Simulation summary

short-circuited TiN(111)/HfO$_2$(001)/TiN(111) capacitor with a polar Pca2_1 film and Ti-terminated electrodes, 8 cation planes thick, rock-salt TiN strained to fit the film, abrupt single-domain model, polarization counted from cubic fluorite, with 1/2 O removed for each outermost cation at its top interface, polarized away from the top interface
functional: r2SCAN+rVV10
remark: not checked against measurements; includes any change in the interface's reconstruction
energy change from the stoichiometric interface (relative to O2 at 0 K, uncorrected): 5.82 eV per O removed

short-circuited Ir(111)/Hf$_{0.5}$Zr$_{0.5}$O$_2$(111)/Ir(111) capacitor with the film in the ferroelectric Pca2_1 phase, 6 cation planes thick, ordered alloy, fcc Ir strained to fit the film, abrupt single-domain model, polarization counted from cubic fluorite, with 1/2 O removed for each outermost cation at its top interface, polarized away from the top interface
functional: PBEsol on r2SCAN+rVV10 geometries
remark: not checked against measurements; includes any change in the interface's reconstruction
energy change from the stoichiometric interface (relative to O2 at 0 K, uncorrected): 2.88 eV per O removed

a shorted capacitor of polar (Pca21) Hf0.5Zr0.5O2 (001) between O-ended IrO2(100) electrodes, 8 cation planes thick, ordered alloy, rutile IrO2 strained to fit the film, abrupt single-domain model, polarization counted from cubic fluorite, with 1/2 O removed for each outermost cation at its top interface, polarized away from the top interface
functional: RPBE on r2SCAN+rVV10 geometries
remark: not checked against measurements; the reference film became distorted at an interface; includes any change in the interface's reconstruction
energy change from the stoichiometric interface (relative to O2 at 0 K, uncorrected): 2.08 eV per O removed

short-circuited TaN(111)/Hf$_{0.5}$Zr$_{0.5}$O$_2$(001)/TaN(111) capacitor with a polar Pca2_1 film and Ta-terminated electrodes, 8 cation planes thick, ordered alloy, rock-salt TaN strained to fit the film, abrupt single-domain model, polarization counted from cubic fluorite, with 1/2 O removed for each outermost cation at its top interface, polarized toward the top interface
functional: PBEsol on r2SCAN+rVV10 geometries
remark: not checked against measurements; an electrode reconstructed; an electrode reconstructed in the reference capacitor; includes any change in the interface's reconstruction
energy change from the stoichiometric interface (relative to O2 at 0 K, uncorrected): 5.08 eV per O removed

short-circuited RuO$_2$(100)/Hf$_{0.5}$Zr$_{0.5}$O$_2$(001)/RuO$_2$(100) capacitor with a polar Pca2_1 film and O-terminated electrodes, 8 cation planes thick, ordered alloy, rutile RuO2 strained to fit the film, abrupt single-domain model, polarization counted from cubic fluorite, with 1/2 O removed for each outermost cation at its top interface, polarized toward the top interface, polarity named as it started
functional: PBEsol on r2SCAN+rVV10 geometries
remark: not checked against measurements; the film didn't stay uniform, so its phase and any polarization are only the starting ones; the relaxation didn't fully converge; an electrode reconstructed; an energy is sensitive to spin; the reference film became distorted at an interface; includes any change in the interface's reconstruction
energy change from the stoichiometric interface (relative to O2 at 0 K, uncorrected): 3.17 eV per O removed